In6C3Te2S (Cm, no. 8) by revPBE+D3(BJ) => ΔE_mix vs. R3m In2CTe and R3m In2CS 4.194 meV atom⁻¹